Mg4La2IrRh (Amm2), (010) surface, 10.4 Å film
functional: HSE
density of states within about 0.2 eV of the Fermi energy: 0.487 states/eV per atom

Ir1 Rh1 (010) (Pmmn, #59), film thickness 11.4 Å
functional: LDA
theoretical band gap E_g: 0.00 eV

hcp Ni (11-20) (P6₃/mmc, #194), film thickness 7.3 Å
functional: GGA-PBEsol
net spin moment: 0.72 μB per atom

Cd2 Mg1 Te6 Zn3 (Pmm2, #25), As_Te (site 3 of 6), 1 in every 12 substituted
functional: r²SCAN
lattice constant a: 4.424 angstrom
lattice parameter b: 4.424 angstrom
length of lattice vector c: 18.95 angstrom
⟨d_NN⟩ (dopant site, 4-fold coordination): 2.439 angstrom
ΔV_atom/V_atom: -2.056 %

Ba2Cu4Zn5 (C2/m)
functional: PET-OMat-S (machine-learned potential)
Hill shear modulus: 16.31 GPa
Young's modulus (Voigt–Reuss–Hill average): 43.51 GPa
ν (Hill average): 0.334
isotropic aggregate V_P: 3.276 km/s
polycrystalline transverse sound velocity: 1.636 km/s
Θ_D (elastic): 197.4 K

RhBi4 (C2/m)
functional: r²SCAN
lattice constant a: 9.442 angstrom
lattice parameter b: 9.442 angstrom
length of lattice vector c: 6.157 angstrom

Ag1 Ca1 S4 Ta1 (Cmcm, #63), Sb_Ca, 1 in every 4 substituted
functional: r²SCAN
total spin magnetic moment of the cell: 0.999 Bohr magnetons
largest local magnetic moment (spin contribution): 0.249 Bohr magnetons

Al2 Pd1 (110) (Fm-3m, #225), film thickness 6.2 Å
functional: HSE
theoretical band gap E_g: 0.00 eV

Cu1 Hg2 In1 S4 (Pmn2₁, #31), Si_In, 1 in every 4 substituted
functional: MS-PBEl
remark: doubtful: it includes the strain energy of another functional's geometry
substitution energy: 0.89 eV

ordered BaSe₀.₅Te₀.₅ (010) (Pmmn, #59), film thickness 13.5 Å
functional: SCAN+rVV10
remark: doubtful: it includes the strain energy of another functional's geometry
specific surface energy: 0.37 J/m2

Co2 Ge1 Hf3 Si2 (Cmc2₁, #36)
functional: GGA-PBEsol
cell volume per atom: 15.0 Å³ per atom

Bi1 Ge2 Sb1 Se5 (Cm, #8)
functional: HSE
theoretical maximum gap around the Fermi energy: 0.412 eV
theoretical ε(lowest unoccupied) − ε(highest occupied): 0.412 eV